Crystal & Space group & Functional & Compression modulus [GPa] \\
\hline
SrSnZr2O6 & No. 25 & MACE-MPA-0 (machine-learned potential) & 119 \\